Computed values

rhombohedral GaSeTeTl (R3m) / PET-OMAD-S+D3(BJ) (machine-learned potential) / V/N 28.0 Å³/atom
orthorhombic Ge₂PbSi₅ (Pmm2) / DFT (PBEsol) / V/N 22.7 Å³/atom
GeP2O6F2 (P-3), on the lattice of TiP2O6F2 / rev-vdW-DF2 / calculated Eg (direct) 4.288 eV
Ni5Al (P4/mmm) / PBEsol+SOC / D(E) averaged from about 0.2 eV below to about 0.2 eV above EF 1.203 states/eV per atom / maximum site-projected spin moment 0.492 μ_B / maximum absolute local orbital moment 0.036 μ_B